1. a free-standing (101) film of 6 cation layers cut from tetragonal (P42/nmc) ZrO2, indexed on a 3.6 × 3.6 × 5.2 Å cell, bare, doped with 1 Nb for Zr and 1 N for O per 45 Å² cell, dopants in the outermost cation layer: PBEsol on r2SCAN+rVV10 geometries (remark: not checked against measurements) solution energy (taking up monoclinic NbON and giving off monoclinic ZrO2) 0.341 eV per Nb, change on doping in the vacuum-level step (face near the dopants minus far face) -0.10 eV